Computed values

* Hf₂Nb₂SeS₃Te₄ [P1, triclinic]: LDA (remark: doubtful: it includes the strain energy of another functional's geometry) formation energy referenced to the Cm phases of HfNbSe₂Te₂ and HfNbS₂Te₂ 5.496 meV atom⁻¹
* HfNbSeSTe₂ [P1, triclinic]: r2SCAN+D3(BJ) formation energy referenced to the Cm phases of HfNbSe₂Te₂ and HfNbS₂Te₂ 1.556 meV atom⁻¹